wurtzite aluminum nitride, substitutional W on the Al site (W_Al), charge state +1, 2 unpaired electrons by hybrid DFT (HSE06) -> W-N bond length (3 nearest N atoms) 1.97 Å, stretching force constant between tungsten and each of its 3 nearest nitrogen atoms 16.8 eV/Å², interatomic distance r(W–N) to the 4th closest N atom 2.08 Å, spring constant along the line from tungsten to the 4th closest nitrogen atom 9.7 eV/Å²
c-boron nitride, substitutional W on the B site (W_B), uncharged, spin magnetic moment 1 μ_B by DFT (PBEsol) (remark: from a small supercell, whose images affect the defect strongly) -> W-N bond length (2 nearest N atoms) 1.84 Å, tungsten–nitrogen separation for the 3rd to 4th closest neighbouring nitrogen atoms 1.95 Å